Calculated properties

Compound & Symmetry & System & Functional & Remark & Result \\
\hline
ζ-Nb$_{4}$C$_{3}$ & - & - & GGA-PBE & - & density of states within about 0.2 eV of the Fermi level 0.389 states/eV per atom \\
TaNb$_{5}$CN$_{5}$ & P3m1 & - & PET-OMAD-S (machine-learned potential) & without LO-TO splitting & highest zone-center phonon 672 cm-1 \\
Ca$_{3}$ZnF$_{8}$ & Cmmm & (100) in-plane biaxial strain of -3.6%, no out-of-plane cell relaxation & PBE+U & doubtful: it includes the strain energy of another functional's geometry & energy relative to the unstrained cell 42.48 meV/atom \\
Ga7Te10 & R32 & at 8 GPa & HSE06@PBE & - & calculated smallest direct gap 1.470 eV \\